Computed values

- ZnPtLaGe2 in No. 119: r2SCAN density of states at the Fermi energy 0.24 per eV per atom
- IrRhO4 in No. 65: r2SCAN closest Ir–O contact distance 1.92 Å, closest Rh–O contact distance 1.98 Å